According to RPBE//rev-vdW-DF2, the reaction OCCHCO* → CHCO* + CO* on Rh(100) has a forward barrier Ea,fwd, referenced to the adsorbed reactant of 0.07 eV.